compound & symmetry & functional & result \\
\hline
Ca2SbF & No. 64 & r²SCAN+rVV10 & electron effective mass along [001] 0.52 mₑ; electron m* (∥ a) 1.1 mₑ; effective electron mass in the b direction 8.6 mₑ \\
SnMg3SrN4 & No. 88 & r2SCAN & electron effective mass in the ab plane 0.23 mₑ; electron effective mass along [001] 0.25 mₑ \\
InLiRb2P2 & No. 72 & r²SCAN+rVV10 & electron effective mass along [001] 0.22 mₑ; effective electron mass in the b direction 0.24 mₑ; electron m* (∥ a) 0.24 mₑ \\
AuRbI3 & No. 12 & r²SCAN+rVV10 & electron effective mass along [001] 0.11 mₑ; effective electron mass in the b direction 0.28 mₑ \\
Cu2MoSe4 & I-42m & r²SCAN+rVV10 & electron effective mass in the ab plane 1.2 mₑ; electron effective mass along [001] 4.4 mₑ \\
Li2CsBr3 & No. 71 & r²SCAN+rVV10 & electron m* (∥ a) 0.36 mₑ; electron effective mass along [001] 0.39 mₑ; effective electron mass in the b direction 0.40 mₑ \\
C26H24N2O10S2Zn & No. 2 & r²SCAN+rVV10 & effective electron mass m*_e (∥ [1−10]) 6.9 mₑ; electron effective mass at 14° from the c axis 42 mₑ \\
V2O3F & No. 63 & r²SCAN+U & electron m* (∥ a) 9.8 mₑ; effective electron mass in the b direction 12 mₑ; electron effective mass along [001] 15 mₑ \\
C10H8Cl2MnN2 & No. 50 & r²SCAN+rVV10 & electron effective mass along [001] 1.9 mₑ; electron m* (∥ a) 4.2 mₑ \\
Pb2Cu10O16Se4Cl7 & No. 8 & r²SCAN+rVV10 & effective electron mass in the b direction 2.2 mₑ; conduction-band effective mass normal to the (001) plane 17 mₑ; electron m* (∥ a) 23 mₑ \\
TaZrTlO6 & No. 102 & r2SCAN & electron effective mass in the ab plane 1.0 mₑ; electron effective mass along [001] 0.64 mₑ \\
K4Sc3RuO8 & R-3m & r2SCAN & electron effective mass in the ab plane 36 mₑ; electron effective mass along [001] 42 mₑ \\
Ba2CaO3 & P-3m1 & r2SCAN & electron effective mass in the ab plane 0.50 mₑ; electron effective mass along [001] 0.64 mₑ \\
ScNiF5 & No. 15 & r²SCAN+U & effective electron mass in the b direction 4.9 mₑ; effective mass of electrons at an angle of 13° to [10−1] 50 mₑ \\
RbK3O8 & No. 139 & r2SCAN & electron effective mass in the ab plane 4.5 mₑ; electron effective mass along [001] 29 mₑ \\
Li2La3CmSb2O12 & No. 1 & r2SCAN & m_e* at 7° from the (010) plane normal 1.4 mₑ; electron effective mass at 18° from the c axis 1.8 mₑ; effective electron mass at 19° to the a* axis 2.1 mₑ \\
WSr2BaN4 & No. 31 & r2SCAN & electron effective mass along [001] 0.67 mₑ; electron m* (∥ a) 0.80 mₑ; effective electron mass in the b direction 1.3 mₑ \\
RhRbF6 & No. 148 & r2SCAN & electron effective mass in the ab plane 35 mₑ; electron effective mass along [001] 46 mₑ \\
V2HfF8 & No. 12 & r²SCAN+U & electron effective mass along [001] 1.7 mₑ; effective electron mass in the b direction 2.2 mₑ; conduction-band effective mass along the bc-plane normal 28 mₑ \\
AlSc3O6 & No. 36 & r2SCAN & electron m* (∥ a) 1.8 mₑ; electron effective mass along [001] 4.7 mₑ; effective electron mass in the b direction 9.1 mₑ \\
SmCs3Sb2O6 & No. 164 & r2SCAN & electron effective mass in the ab plane 1.2 mₑ; electron effective mass along [001] 8.4 mₑ \\
K4Mo3O7(O2)4·2H2O & No. 2 & r2SCAN & electron effective mass at 13° from the c axis 23 mₑ; effective electron mass at 12° to the a* axis 37 mₑ \\
Mn2BO3F & No. 62 & r²SCAN+U & effective electron mass in the b direction 0.40 mₑ; electron effective mass along [001] 0.50 mₑ; electron m* (∥ a) 0.53 mₑ \\
fergusonite NbLuO4 & No. 15 & r2SCAN & electron effective mass at 9° from the c axis 1.4 mₑ; effective electron mass at 9° to the a* axis 2.1 mₑ; effective electron mass in the b direction 8.1 mₑ \\